First-principles data

polar o-ZrO2 with 9.38% of the cations replaced by Zn and 4.69% of the O sites left vacant as compensation, cell and ions relaxed to zero stress, single Zr29Zn3O61 SQS cell, single-domain state, 1 along the long axis, 3 along P measured from the fluorite phase / PBEsol (remark: not checked against measurements) / d33 -1.4 pm/V / d31 -0.5 pm/V / d32 -3.1 pm/V / d15 -2.2 pm/V / d24 10.5 pm/V / effective thin-film piezoelectric constant d33,f, clamped in plane, along c -2.76 pm/V
Mg-Ti co-doped wurtzite AlN with 12.5% Mg and 12.5% Ti on the cation sites, σ = 0, monodomain, single SQS configuration, Al36Mg6Ti6N48 / PBEsol (remark: the same calculation in r2SCAN+rVV10 missed its lab check) / d33 12.5 pm/V / d31 -4.6 pm/V / d15 -2.7 pm/V / effective thin-film piezoelectric constant d33,f, clamped in plane, along c 8.21 pm/V
polar o-Hf0.5Zr0.5O2 with 12.5% of the cations replaced by Er and 3.12% of the O sites left vacant as compensation, cell and ions relaxed to zero stress, single Hf14Zr14Er4O62 SQS cell, single-domain state, 1 along the long axis, 3 along P measured from the fluorite phase / PBEsol (remark: not checked against measurements; functionals disagree widely) / d33 -1.2 pm/V / effective thin-film piezoelectric constant d33,f, clamped in plane, along c -1.45 pm/V
polar o-ZrO2 with 6.25% of the cations replaced by Fe and 1.56% of the O sites left vacant as compensation, cell and ions relaxed to zero stress, single Zr30Fe2O63 SQS cell, single-domain state, 1 along the long axis, 3 along P measured from the fluorite phase / LDA (remark: not checked against measurements) / d33 -2.5 pm/V / d31 0.5 pm/V / d32 -3.6 pm/V / d15 -1.1 pm/V / d24 12.7 pm/V / effective thin-film piezoelectric constant d33,f, clamped in plane, along c -3.64 pm/V
B-Lu co-doped wurtzite AlN with 8.33% B and 8.33% Lu on the cation sites, σ = 0, monodomain, single SQS configuration, Al40B4Lu4N48 / PBEsol (remark: the same calculation in r2SCAN+rVV10 missed its lab check) / d33 7.7 pm/V / d31 -3.2 pm/V / d15 -3.3 pm/V / effective thin-film piezoelectric constant d33,f, clamped in plane, along c 5.28 pm/V
polar orthorhombic (Pca21) ZrO2 with Fe on 12.5% of the cation sites and compensating vacancies on 3.12% of the O sites, stress-free, one quasi-random Zr28Fe4O62 cell, single domain, axis 1 the long one and 3 along the polarization as counted from fluorite / PBEsol (remark: not checked against measurements) / d33 -2.4 pm/V / d31 -1.9 pm/V / d32 -4.9 pm/V / d15 -2.0 pm/V / d24 11.2 pm/V / effective thin-film piezoelectric constant d33,f, clamped in plane, along c -4.60 pm/V
AlN (wurtzite), Y content 25% of all cation sites, Y in alternate (0001) layers only, fully relaxed Al36Y12N48 supercell, single-domain / r2SCAN+rVV10 (remark: this method missed its lab check) / d33 8.3 pm/V / d31 -3.7 pm/V / d15 -7.9 pm/V / effective thin-film piezoelectric constant d33,f, clamped in plane, along c 5.19 pm/V
wurtzite Al0.67Sc0.33N with Si on 18.8% of the cation sites and compensating vacancies on 6.25% of the cation sites, stress-free, one quasi-random Al20Sc16Si9N48 cell, single domain / r2SCAN+rVV10 (remark: this method missed its lab check) / d33 22.7 pm/V / d31 -7.7 pm/V / d15 -1.9 pm/V / effective thin-film piezoelectric constant d33,f, clamped in plane, along c 13.25 pm/V
wurtzite-type Zn0.67Mg0.33O with strontium substituted on 8.33% of the cation sites, σ = 0, monodomain, single SQS configuration, Zn28Mg16Sr4O48 / LDA (remark: the same calculation in r2SCAN+rVV10 missed its lab check) / d33 19.7 pm/V / d31 -8.7 pm/V / d15 -13.6 pm/V / effective thin-film piezoelectric constant d33,f, clamped in plane, along c 9.23 pm/V
cation–anion codoped Pca2₁ ZrO2 (Y on 3.12% of cation sites, F on 1.56% of anion sites), cell and ions relaxed to zero stress, single Zr31YO63F SQS cell, single-domain state, 1 along the long axis, 3 along P measured from the fluorite phase / LDA (remark: not checked against measurements) / d33 -3.4 pm/V / d31 -0.6 pm/V / d32 -2.9 pm/V / d15 -2.0 pm/V / d24 8.9 pm/V / effective thin-film piezoelectric constant d33,f, clamped in plane, along c -4.64 pm/V
wurtzite GaN with Mg on 4.17% of the cation sites and Ti on 4.17% of the cation sites, stress-free, one quasi-random Ga44Mg2Ti2N48 cell, single domain / LDA (remark: the same calculation in r2SCAN+rVV10 missed its lab check) / d33 3.3 pm/V / d31 -1.6 pm/V / d15 -3.4 pm/V / effective thin-film piezoelectric constant d33,f, clamped in plane, along c 2.34 pm/V
polar orthorhombic (Pca21) Hf0.5Zr0.5O2 with Sc on 6.25% of the cation sites and compensating vacancies on 1.56% of the O sites, stress-free, one quasi-random Hf15Zr15Sc2O63 cell, single domain, axis 1 the long one and 3 along the polarization as counted from fluorite / r2SCAN+rVV10 (remark: not checked against measurements) / d33 -2.0 pm/V / d31 -1.9 pm/V / d32 -2.5 pm/V / d15 -2.2 pm/V / d24 7.8 pm/V / effective thin-film piezoelectric constant d33,f, clamped in plane, along c -3.36 pm/V
polar o-HfO2 with 6.25% of the cations replaced by Eu and 1.56% of the O sites left vacant as compensation, cell and ions relaxed to zero stress, single Hf30Eu2O63 SQS cell, single-domain state, 1 along the long axis, 3 along P measured from the fluorite phase / PBEsol (remark: not checked against measurements) / d33 -2.3 pm/V / d31 -2.2 pm/V / d32 -2.1 pm/V / d15 -2.6 pm/V / d24 7.6 pm/V / effective thin-film piezoelectric constant d33,f, clamped in plane, along c -3.70 pm/V
Pca21-phase ZrO2 in which Ce fills adjacent cation planes normal to b in turn, on 6.25% of the cation sites, zero external stress, Zr30Ce2O64 periodic cell, one domain, index 1 for the long axis and 3 for the polar axis, pointing along P relative to fluorite / LDA (remark: not checked against measurements) / d33 -4.5 pm/V / d31 -0.2 pm/V / d32 -2.9 pm/V / d15 -1.5 pm/V / d24 9.4 pm/V / effective thin-film piezoelectric constant d33,f, clamped in plane, along c -5.67 pm/V
wurtzite Al0.75Sc0.25N with Si on 18.8% of the cation sites and compensating vacancies on 6.25% of the cation sites, stress-free, one quasi-random Al24Sc12Si9N48 cell, single domain / PBEsol (remark: the same calculation in r2SCAN+rVV10 missed its lab check) / d33 25.9 pm/V / d31 -8.1 pm/V / d15 -2.1 pm/V / effective thin-film piezoelectric constant d33,f, clamped in plane, along c 16.11 pm/V
Be-doped wurtzite Al0.75Sc0.25N with 6.25% cation substitution and compensating N vacancies on 2.08% of N sites, σ = 0, monodomain, single SQS configuration, Al33Sc12Be3N47 / HSE06 (remark: the same calculation in r2SCAN+rVV10 missed its lab check) / d33 14.0 pm/V / d31 -5.3 pm/V / d15 -2.5 pm/V / effective thin-film piezoelectric constant d33,f, clamped in plane, along c 8.76 pm/V
Ga,Nb-codoped polar orthorhombic Hf0.5Zr0.5O2 (Pca2₁) with 12.5% Ga and 12.5% Nb on the cation sites, cell and ions relaxed to zero stress, single Hf12Zr12Ga4Nb4O64 SQS cell, single-domain state, 1 along the long axis, 3 along P measured from the fluorite phase / r2SCAN+rVV10 (remark: not checked against measurements; uncertain, as one strain is very soft; functionals disagree widely) / d33 -2.4 pm/V
wurtzite-type BeO with zinc substituted on 4.17% of the cation sites, σ = 0, monodomain, single SQS configuration, Be46Zn2O48 / HSE06 (remark: not checked against measurements) / d33 0.8 pm/V / d31 -0.5 pm/V / d15 -0.4 pm/V / effective thin-film piezoelectric constant d33,f, clamped in plane, along c 0.63 pm/V
polar o-HfO2 with 9.38% of the cations replaced by Cd and 4.69% of the O sites left vacant as compensation, cell and ions relaxed to zero stress, single Hf29Cd3O61 SQS cell, single-domain state, 1 along the long axis, 3 along P measured from the fluorite phase / r2SCAN (remark: not checked against measurements) / d33 -1.6 pm/V / d31 4.5 pm/V / d32 -6.0 pm/V / d15 11.9 pm/V / d24 11.0 pm/V / effective thin-film piezoelectric constant d33,f, clamped in plane, along c -2.37 pm/V
Be-Hf co-doped wurtzite GaN with 12.5% Be and 12.5% Hf on the cation sites, σ = 0, monodomain, single SQS configuration, Ga36Be6Hf6N48 / LDA (remark: the same calculation in r2SCAN+rVV10 missed its lab check) / d33 10.3 pm/V / d31 -4.2 pm/V / d15 -2.9 pm/V / effective thin-film piezoelectric constant d33,f, clamped in plane, along c 6.71 pm/V
Ge,Ti-codoped polar orthorhombic Hf0.5Zr0.5O2 (Pca2₁) with 6.25% Ge and 6.25% Ti on the cation sites, cell and ions relaxed to zero stress, single Hf14Zr14Ge2Ti2O64 SQS cell, single-domain state, 1 along the long axis, 3 along P measured from the fluorite phase / r2SCAN (remark: not checked against measurements; uncertain, as one strain is very soft; functionals disagree widely) / d33 -14.6 pm/V
polar orthorhombic (Pca21) ZrO2 with Ga on 6.25% of the cation sites, Sc on 6.25% of the cation sites and compensating vacancies on 3.12% of the O sites, stress-free, one quasi-random Zr28Ga2Sc2O62 cell, single domain, axis 1 the long one and 3 along the polarization as counted from fluorite / r2SCAN (remark: not checked against measurements; the polar phase is strongly distorted; uncertain, as one strain is very soft; functionals disagree widely) / d33 -1.7 pm/V
orthorhombic Pca2_1 Hf0.5Zr0.5O2:Sc (6.25% of cation sites) with compensating vacancies on 1.56% and additional uncompensated vacancies on 3.12% of the O sites, cell and ions relaxed to zero stress, single Hf15Zr15Sc2O61 SQS cell, single-domain state, 1 along the long axis, 3 along P measured from the fluorite phase / PBEsol (remark: not checked against measurements) / d33 -3.3 pm/V / d31 -1.6 pm/V / d32 -2.2 pm/V / d15 -2.4 pm/V / d24 8.6 pm/V / effective thin-film piezoelectric constant d33,f, clamped in plane, along c -4.55 pm/V
polar orthorhombic (Pca21) HfO2 with Y on 6.25% of the cation sites, Gd on 6.25% of the cation sites and compensating vacancies on 3.12% of the O sites, stress-free, one quasi-random Hf28Y2Gd2O62 cell, single domain, axis 1 the long one and 3 along the polarization as counted from fluorite / PBEsol (remark: not checked against measurements) / d33 -1.3 pm/V / d31 1.3 pm/V / d32 -2.9 pm/V / d15 3.0 pm/V / d24 9.2 pm/V / effective thin-film piezoelectric constant d33,f, clamped in plane, along c -1.90 pm/V
polar o-HfO2 with 12.5% of the cations replaced by In and 3.12% of the O sites left vacant as compensation, cell and ions relaxed to zero stress, single Hf28In4O62 SQS cell, single-domain state, 1 along the long axis, 3 along P measured from the fluorite phase / r2SCAN (remark: not checked against measurements) / d33 -1.6 pm/V / d31 -4.0 pm/V / d32 -1.1 pm/V / d15 -2.6 pm/V / d24 7.0 pm/V / effective thin-film piezoelectric constant d33,f, clamped in plane, along c -3.01 pm/V
wurtzite AlN with 2.08% Si on the cation sublattice and 2.08% C on the anion sublattice, σ = 0, monodomain, single SQS configuration, Al47SiCN47 / r2SCAN+rVV10 (remark: this method missed its lab check) / d33 5.1 pm/V / d31 -2.1 pm/V / d15 -2.5 pm/V / effective thin-film piezoelectric constant d33,f, clamped in plane, along c 3.92 pm/V
Y,Ta-codoped polar orthorhombic ZrO2 (Pca2₁) with 3.12% Y and 3.12% Ta on the cation sites, cell and ions relaxed to zero stress, single Zr30YTaO64 SQS cell, single-domain state, 1 along the long axis, 3 along P measured from the fluorite phase / PBEsol (remark: not checked against measurements) / d33 -2.6 pm/V / d31 -2.6 pm/V / d32 -2.9 pm/V / d15 -3.1 pm/V / d24 9.8 pm/V / effective thin-film piezoelectric constant d33,f, clamped in plane, along c -4.39 pm/V
AlN (wurtzite), La content 16.7% of all cation sites, La in alternate (0001) layers only, fully relaxed Al40La8N48 supercell, single-domain / PBEsol (remark: the same calculation in r2SCAN+rVV10 missed its lab check) / d33 6.3 pm/V / d31 -3.0 pm/V / d15 -9.7 pm/V / effective thin-film piezoelectric constant d33,f, clamped in plane, along c 4.24 pm/V
ZrO2 in the polar orthorhombic Pca2_1 structure with Al replacing 3.12% and Ga replacing 3.12% of the cations, charge-balanced by vacancies on 1.56% of the O sites, cell and ions relaxed to zero stress, single Zr30AlGaO63 SQS cell, single-domain state, 1 along the long axis, 3 along P measured from the fluorite phase / HSE06 (remark: not checked against measurements; functionals disagree widely) / d33 -0.8 pm/V / effective thin-film piezoelectric constant d33,f, clamped in plane, along c -2.85 pm/V
Zn-Sn co-doped wurtzite AlN with 12.5% Zn and 12.5% Sn on the cation sites, σ = 0, monodomain, single SQS configuration, Al36Zn6Sn6N48 / HSE06 (remark: the same calculation in r2SCAN+rVV10 missed its lab check) / d33 5.7 pm/V / d31 -2.5 pm/V / d15 -3.6 pm/V / effective thin-film piezoelectric constant d33,f, clamped in plane, along c 4.22 pm/V
Y,Nb-codoped polar orthorhombic ZrO2 (Pca2₁) with 3.12% Y and 3.12% Nb on the cation sites, cell and ions relaxed to zero stress, single Zr30YNbO64 SQS cell, single-domain state, 1 along the long axis, 3 along P measured from the fluorite phase / r2SCAN+rVV10 (remark: not checked against measurements) / d33 -2.7 pm/V / d31 -3.0 pm/V / d32 -3.1 pm/V / d15 -3.0 pm/V / d24 8.8 pm/V / effective thin-film piezoelectric constant d33,f, clamped in plane, along c -4.63 pm/V
Be-Hf co-doped wurtzite AlN with 16.7% Be and 16.7% Hf on the cation sites, σ = 0, monodomain, single SQS configuration, Al32Be8Hf8N48 / HSE06 (remark: the same calculation in r2SCAN+rVV10 missed its lab check) / d33 14.9 pm/V / d31 -5.4 pm/V / d15 -0.9 pm/V / effective thin-film piezoelectric constant d33,f, clamped in plane, along c 9.51 pm/V